{"formula": "MnRhAs", "sg": "P6₃mc", "xc": "DFT (PBEsol)", "remark": "without LO-TO splitting", "highest optical phonon frequency at Γ [cm^-1]": 260}
{"formula": "GeBiTe₃", "sg": "P3̄1m", "xc": "rVV10", "remark": "without LO-TO splitting", "highest optical phonon frequency at Γ [cm^-1]": 263}
{"formula": "Pt₅PdZn₄", "sg": "P4/mmm", "xc": "DFT (PBEsol)", "remark": "without LO-TO splitting", "highest optical phonon frequency at Γ [cm^-1]": 223}
{"formula": "Ca₃Pd₂Au", "sg": "P4/mmm", "xc": "PET-MAD-S 1.6 (machine-learned potential)", "remark": "without LO-TO splitting", "highest optical phonon frequency at Γ [cm^-1]": 225}